HgBr2 [Cmc21]
functional: SevenNet-l3i5+D3(BJ) (machine-learned potential)
remark: without LO-TO splitting
ω_max(Γ): 218 cm-1